Crystal, Space group, Case, Functional, Result
Hg3Pb3S2Te4, P3m1, -, PBEsol, volume per atom 35.9 A^3/atom
InNa5F8, R-3m, started as R-3m, PBEsol+D3(BJ), formation energy per atom -2.77 eV atom⁻¹